{"formula": "Cu4RhMo", "sg": "No. 216", "xc": "DFT-LDA", "formation energy per atom [eV per atom]": 0.11}
{"formula": "InCr2B2", "sg": "No. 65", "xc": "AM05", "remark": "doubtful: it includes the strain energy of another functional's geometry", "formation energy per atom [eV per atom]": -0.22}
{"formula": "Mg4Ba3O7", "sg": "No. 71", "xc": "MACE-MPA-0 (machine-learned potential)", "remark": "doubtful: it relaxed to a cell whose proportions differ from the given one's by over 8%", "formation energy per atom [eV per atom]": -2.29}
{"formula": "Sn2Zn4AuCuCa2", "sg": "No. 38", "xc": "PET-OMAD-S (machine-learned potential)", "formation energy per atom [eV per atom]": -0.34}
{"formula": "WTa2C2Si", "sg": "No. 107", "xc": "DFT (r2SCAN)", "formation energy per atom [eV per atom]": -0.18}
{"formula": "MgV2O6", "sg": "C2/m", "xc": "hybrid DFT (HSE06)", "formation energy per atom [eV per atom]": -2.54, "lab value": "formation enthalpy -526.19 kcal/mol, or -2.5353 eV/atom (298 K)"}
{"formula": "VAlCl6", "sg": "No. 148", "xc": "AM05", "remark": "doubtful: it includes the strain energy of another functional's geometry", "formation energy per atom [eV per atom]": -1.18}
{"formula": "Al2Au2SeTe3", "sg": "No. 156", "xc": "rMS-RPBEl", "remark": "doubtful: it includes the strain energy of another functional's geometry", "formation energy per atom [eV per atom]": -0.13}